diamond cubic silicon (Fd3̄m), complex of a vanadium interstitial defect and a substitutional gold dopant, charge -1, spin 3/2, about C3v symmetry, nucleus: Si with 4 Si at 2.34 to 2.36 Å, 5.97 Å from the atom with the most spin, mean of 3 alike | HSE06 (remark: sensitive to the k-mesh) | net spin within the atom's Voronoi cell 0.010 electrons | integrated s spin density inside the atomic PAW sphere 0.002 electrons | net p-electron spin within the atom's projector augmented-wave sphere 0.003 electrons
amorphous HfO₂ surface at a coverage of 6.7 F atoms per nm², O atom (bonded to C; one of 5 alike) of intact adsorbed Mo(CO)6, 0.84 nm⁻² coverage | r2SCAN ΔSCF on r2SCAN+rVV10 geometries (remark: its lab check passed, but had no case like this; one small patch, and a learned potential made the glass; the surface is metastable, as it has a lower form) | O 1s binding energy (referenced to the vacuum level of the adsorbate-free surface, calibrated to one measured line) 539.81 eV | O 1s binding energy shift relative to the substrate peak 4.18 eV | O 1s core-level shift excluding final-state screening, relative to the same line of the substrate 3.30 eV | final-state component of the O 1s CLS (referenced to the substrate line) 0.88 eV
step Al(N,N'-dimethylacetamidinate)(C₂H₅)₂* → Al(C₂H₅)₂* + N,N'-dimethylacetamidinate* on Al-terminated Ni₂Al₃(101̄1), Me-amd: N,N'-dimethylacetamidinate | optB88-vdW//rev-vdW-DF2 (remark: the same calculation in rev-vdW-DF2 missed its lab check) | forward activation barrier from the adsorbed reactant 0.88 eV | TS energy vs. gas-phase reactant -1.57 eV
transition state for F diffusion into Si-terminated PtSi(011), axes b < a < c, the most weakly bound atom of an adsorbed layer of 5.1 F atoms/nm² (4 per cell), with the others left on the surface, between its most stable site on the surface and that up to 2.37 Å deep | rev-vdW-DF2 (remark: the saddle leads to a state with a displaced host atom) | lower frequency of the two F modes orthogonal to the reaction coordinate in a rigid host 215 1/cm | larger of the two fluorine normal-mode frequencies transverse to the reaction path with the host immobilized 605 1/cm
reaction Ir(MeCp)(chd)* + O* → Ir(MeCp)* + cyclo[CH(O)CHCH2CH2CHCH]* on Ir(111) precovered with 5.0 O per nm², 1.61 nm² cell, chd: 1,3-cyclohexadiene | harmonic transition-state theory on rev-vdW-DF2 (remark: this method missed its lab check on clean surfaces' barriers; the path may rise further; only an estimate, as no saddle converged; may be too fast, as any rise to the separated fragments isn't counted) | log10 of the forward rate constant in s⁻¹ at 200 °C, per site at unit coverages 3.1 | log10 of the forward rate constant in s⁻¹ at 300 °C, per site at unit coverages 4.8 | log10 of the forward rate constant in s⁻¹ at 400 °C, per site at unit coverages 6.1
fluorinated wurtzite ZnO(10-10), with 11.9 F per nm², surface Zn atom (bonded to O and 2 F, and to O of the adsorbate; 0.9 Å below the adsorbate-free surface's top heavy atom) beside intact adsorbed EtOH, coverage 0.75 per nm² | PBEsol ΔSCF on r2SCAN+rVV10 geometries (remark: its lab check passed, but had no case like this; the surface is metastable, as it has a lower form; its calibration, in a metal, may not carry over) | Zn 2p3/2 binding energy (referenced to the vacuum level of the adsorbate-free surface, calibrated to one measured line) 1027.64 eV
wurtzite gallium nitride (P6₃mc), Va_N-Li_Ga, charge 0, spin 1/2, about Cs symmetry, nucleus: Ga with 3 N at 1.90 to 1.91 Å, with the most spin, mean of 2 alike | HSE06 (remark: this charge is never the stable one; the isotropic part lacks core polarization) | principal value of A(⁶⁹Ga) closest to zero 160 MHz | ⁶⁹Ga A-tensor eigenvalue of intermediate magnitude 160 MHz | ⁶⁹Ga principal hyperfine coupling constant (largest in magnitude) 272 MHz
clean (100) surface of germanium with p(2×2) ordering of buckled dimers, W atom (bonded to 6 F, and to Ge of the surface) of intact adsorbed WF6, 0.78 nm⁻² coverage | r2SCAN ΔSCF on r2SCAN+rVV10 geometries (remark: not checked against measurements; partly dissociated, with a bond stretched by over 18%; less sure for a transition metal in a compound) | initial-state W 4f7/2 chemical shift referenced to W bonded to 6 F atoms in the free WF₆ molecule -1.92 eV
gas-phase reaction Mo(PF3)3 → Mo(PF3)2 + PF3 | a collision-limit estimate on r2SCAN-D4//PBE0-D3(BJ) (remark: not checked against measurements; a ground state's spin is unsure) | log10 of the upper-bound first-order rate constant (s⁻¹) in the high-pressure limit at 400 °C -0.2
bilayer of ZrSSe (S-Zr-Se from the bottom) in AbC AcB stacking, site order: bottom to top, uppercase = anion | rev-vdW-DF2 (remark: not checked against measurements) | valence band edge referenced to the upper vacuum level -5.978 eV | conduction-band minimum (CBM) measured from the upper-surface vacuum level -5.393 eV
rutile SnO2 (P42/mnm), Al on Sn's site next to In on Sn's site, in its lowest form at each charge | DD-r2SCAN (remark: the pair may not be bound; not checked against measurements) | trap level E_t − E_v (−1/−2) 2.10 eV | rate of change with pressure of E_T − E_V for the (-1/-2) level 1 meV/GPa | shift per unit pressure of the (-1/-2) trap depth measured from the conduction band edge, E_C − E_T 53 meV/GPa
amorphous La2O3, reaction La-O + NH3 → La-NH2 + H-O of one molecule with one La-O bond, at one 2.34 Å bond picked as typical, with the attacked La bonded to 7 O, and the leaving O to 4 La at angles of 96°, 102° and 102° to the bond | PBE0-D3(BJ) on r2SCAN+rVV10 geometries (remark: a learned potential made the glass; the attacked bond doesn't fully break; a higher saddle may lie on the way) | calculated E_g(Γ) at the transition state 5.62 eV
wurtzite AlN (P63mc), Si on Al's site next to a vacancy of N, net spin 1 μB at charge -1 and 0 μB at charge -2, in a metastable form at charge -2 | HISS (remark: one charge is never the lowest (negative U)) | mass-weighted displacement ΔQ between charge states -1 and -2 1.30 amu^½ Å | max. atomic displacement, -1/-2 0.13 Å
bilayer of GaSe-type Ga2SSe (S-Ga-Ga-Se from the bottom) on H-MoTe2 in AbA AbbA stacking, site order bottom to top, uppercase = anion, coherently strained layers | optB86b-vdW (remark: not checked against measurements; sensitive to the choice of valence shells) | energy relative to AbA BccB stacking 78.22 meV per unit cell | vertical separation between the closest atomic planes of neighboring layers 3.937 Å
Pd₂Si (palladium silicide) (P6̄2m), isolated 1.25 nm thick (0001) slab, 7 layers of atoms, each face ending in palladium and silicon, cut 1.75 Å above the Pd/Si layer beneath | RPBE on rescaled r2SCAN geometries (remark: this method missed its lab check on elements' work functions) | work function 4.29 eV
amorphous In-Ga-O with In:Ga = 1:1, O atom (bonded to 1 In and 2 Ga; 3.27 Å from the defect) at an O vacancy (charge +2; the missing O was bonded to 1 In and 2 Ga; nearest metals Ga at 2.1 Å, In at 2.3 Å, Ga at 2.4 Å, Ga at 3.0 Å and In at 3.5 Å) | r2SCAN (remark: not checked against measurements; a learned potential made the glass; without the cell's charged background, about 0.2 eV higher per unit of positive charge; with the core hole its sign may differ) | initial-state O 1s core-level binding energy shift relative to the O average in the defect-free film 0.42 eV | initial-state chemical shift of the O 1s XPS binding energy from the same atom's defect-free value 0.58 eV
isolated slab with 6 metal-atom layers built from bulk P21/c Hf₀.₅Zr₀.₅O₂ in the (1̄11) orientation, Hf and Zr in alternate planes, with 2 H2O taken up on each face, doped with 1 Ge for Hf per 44 Å² cell, dopants in the outermost cation layer at the face with the higher vacuum level before doping | one-shot HSE06 on r2SCAN+rVV10 orbitals and geometries (remark: not checked against measurements; includes a lasting rearrangement of the host; sensitive to the arrangement of H; the k-mesh can miss a band edge) | surface ionization energy, face with the higher undoped-film vacuum level 6.88 eV | I_P at the lower-vacuum-level face (pre-doping) 7.28 eV | EA on the side with the higher vacuum level before dopant incorporation 1.35 eV | EA of the face with the lower vacuum level before doping 1.74 eV | calculated band gap (counting any surface states) 5.5 eV
Mo₃Si (trimolybdenum silicide) (Pm3̄n), interstitial helium diffusion, He surrounded by 3 Mo and 1 Si at the rate-determining saddle point for three-dimensional diffusion | r2SCAN (remark: rough, from a coarse k-mesh) | V_rel 7.5 Å^3
bond-breaking step N₂H₄* → NH₂NH* + H* on oxygen-precovered ruthenium (0001), 5.9 O nm⁻², A = 1.02 nm² | harmonic transition-state theory on r2SCAN+rVV10//rev-vdW-DF2 (remark: the same calculation in rev-vdW-DF2 missed its lab check on clean surfaces' barriers) | lg(k_fwd/s⁻¹) at 200 °C 3.4 | lg(k_fwd/s⁻¹) at 300 °C 5.1 | lg(k_fwd/s⁻¹) at 400 °C 6.4 | log10 of the reverse rate constant in s⁻¹ at 300 °C, per site at unit coverages 1.3
perovskite BaZrO3 with 1 Ga for Zr and 1 Nb for Zr in 8 formula units, lowest arrangement found, stress-free, space group C2/m, pseudocubic axes a ≤ b ≤ c | PBEsol (remark: the same calculation in PBEsol on the r2SCAN+rVV10 structure missed its lab check) | optical dielectric constant along the a axis 5.03 | ε_∞ along b 5.03 | ε^∞_cc 5.01
6-atom Au cluster on TiN(111) capped by 1 ML F occupying the N sites of the following layer, most stable configuration found, no reaction with the surface | RPBE (remark: the same calculation in r2SCAN+rVV10 missed its lab check; a larger cell may hold a lower, longer shape; an idealized termination) | ΔE per atom relative to bulk metal 0.78 eV | average energy per atom needed to remove all atoms of the cluster from the surface to vacuum as free atoms 1.68 eV
EtOH adsorbed on fluorinated α-Al2O3(0001), with 5.1 terminal F and 5.1 bridging F per nm², molecularly adsorbed at 0.73 per nm² | r2SCAN+rVV10 (remark: a bond of the surface opens) | shortest bond length between an O atom of the adsorbate and an Al atom of the surface 1.86 Å | minimum H-bond length, adsorbate O-H···F (H···acceptor distance) 1.67 Å | largest change in carbon-oxygen bond length on adsorption 0.059 Å | largest change in oxygen-hydrogen bond length on adsorption 0.017 Å | largest change in carbon-hydrogen bond length on adsorption -0.013 Å
(101)-oriented alpha-cristobalite SiO₂ with 4.9 Q3 Si-OH surface sites per nm², band of the rock of CH3 bonded to N (mixed with the antisymmetric N-C stretch of CH3 bonded to N; the 3rd highest in wavenumber of 3 such; 6 modes per cell) at the reacting site after the step Mg-O-H* + Hf(NMe2)4 → Mg-O-Hf(NMe2)3* + HNMe2 (earlier: MgCp2 binds at O-H and loses Cp as CpH, then H2O replaces the grafted group's Cp with OH, releasing CpH), simulation cell of 1.6 nm² | PBEsol (remark: not checked against measurements; the product may have lower forms; rough, from few k-points) | integrated IR absorption intensity per cell, summed over both in-plane polarisations 59 km/mol
HfZrO4 (Pc), Al on Zr's site next to F on O's site, an ordered alloy, in its lowest form at each charge | r2SCAN (remark: not checked against measurements) | lowest principal value of the force dipole tensor at defect charge q = 0 (positive when it dilates the crystal) -8.3 eV | P_2 (q = 0), elastic dipole tensor eigenvalue with P_1 ≤ P_2 ≤ P_3 (positive for expansion) -3.9 eV | maximum eigenvalue of the elastic dipole tensor P_ij for q = 0 (positive = expansive) 2.7 eV
a-InGaZnO (In:Ga:Zn = 1:4:1), O atom (neighbours Ga at 1.88 Å (which has 5 O), Ga at 1.91 Å (6 O), Ga at 2.02 Å (5 O)), undefected host, quenched structure no. 1, broadening width 1 eV, energies corrected to reproduce the experimental peak in ZnO | r2SCAN with a full core hole (remark: such values missed their lab check; a learned potential made the glass) | onset energy of the oxygen K-edge NEXAFS spectrum at the 0.25 Mb level 532.30 eV | intensity-weighted mean energy of the O K-edge absorption (528–548 eV) 539.11 eV | E_peak (O K-edge XAS, peak 1 of 2) 534.0 eV | energy position of oxygen K-edge XANES peak 2 of 2 542.1 eV
clean Al(110) surface after addition of 8.9 F/nm², recoil ejection of AlF from the surface, kick along the outward normal to the group AlF as a whole, which has 4 Al-F and 1 Al-Al bonds to the surface and whose Al lies 1.43 Å below the highest atom, 0.90 nm² cell at 0 K | r2SCAN molecular dynamics (remark: this method missed its lab check on differences between elements' cohesive energies; the threshold for a recoil of one of its atoms alone could be quite different) | threshold recoil energy 11.4 eV | minimum recoil energy for ejection over the removal energy at frozen geometry 1.37
Zn-site Hf with added H close to the a-Al₂O₃/a-InGaZn₄O₇ interface, 2.3 Å from interface 1 on the amorphous InGaZn₄O₇ side | r2SCAN (remark: one site in one model; one charge is only metastable; not checked against measurements) | (+2/+1) charge transition level above the VBM of amorphous InGaZn₄O₇ -1.00 eV
interstitial H atom near the interface of a HfSiO₄ layer on Si(001), 0.1 Å into the Si from interface 1, the upper (001) face of Si against HfSiO4, bonded to 1 O at charge +1, bonded to 1 Si at charge -1 | HSE06 (remark: one site in one model; shallow levels aren't counted; includes a wider rearrangement of the stack; its depth differs with its charge) | equilibrium charge state at E_F = E_VBM of Si 1 e | q at E_F = E_CBM of Si -1 e
amorphous Ga₂O₃, O atom (bonded to 3 Ga; 2.50 Å from the defect) at interstitial H (charge -1; as a hydroxyl; nearest metals Ga at 2.3 Å, Ga at 2.5 Å, Ga at 2.7 Å, Ga at 2.8 Å and Ga at 3.0 Å) | r2SCAN (remark: such values missed their lab check; a learned potential made the glass; metals trap two of the electrons; includes a lasting rearrangement of the glass; the sign means little, as η is near 1) | ¹⁷O QCC (C_Q) -5.32 MHz | electric field gradient asymmetry parameter 0.96
Mg on Ga's site near the interface of amorphous Al2O3 on amorphous InGaZnO4, 0.2 Å into the amorphous InGaZnO4 from interface 2, at a site bonded to 5 O | HSE06 (remark: one site in one model; a metastable level; the glass itself may hold the carrier; involves a charge at which the stack's own anions bond to each other; this method missed its lab check) | (+1/0) charge transition level above the VBM of amorphous InGaZnO₄ 1.88 eV | (+1/0) charge transition level below the CBM of amorphous InGaZnO₄ 0.74 eV | (+1/0) charge transition level above the VBM of amorphous Al₂O₃ 1.75 eV | (+1/0) charge transition level below the CBM of amorphous Al₂O₃ 3.69 eV
reaction Cu(hfac)2* → Cu(CF3C(O)CC(CF3)O)(hfac)* + H* on Al-terminated θ-CuAl2(001) precovered with 1.6 CH3CH(CH2)CH3 per nm², 1.83 nm² cell, hfac: hexafluoroacetylacetonate | harmonic transition-state theory on optB88-vdW//rev-vdW-DF2 (remark: the same calculation in rev-vdW-DF2 missed its lab check on clean surfaces' barriers; the surface itself rearranges; an adsorbed state may be short-lived; it may split as it lands; the layer has a lower arrangement that the search missed; the layer rearranges into a lower form than its reference; may be too fast, as any rise to the separated fragments isn't counted) | lg(k_fwd/s⁻¹) at 200 °C -8.0 | lg(k_fwd/s⁻¹) at 300 °C -4.3 | lg(k_fwd/s⁻¹) at 400 °C -1.7
bare anatase TiO2(101), reaction Zr(NMe2)4 → Zr(NMe2)3* + NMe2* (dissociative adsorption), 1.16 nm² cell | r2SCAN+rVV10 (remark: this method missed its lab check on barriers; a higher saddle may lie on the way; crowded by its periodic images; the saddle covers only a later part of the step) | activation energy from the adsorbed state 0.74 eV | transition-state energy relative to the separated reactants -3.06 eV | overall activation energy (maximum energy increase from any state to any later state) 0.74 eV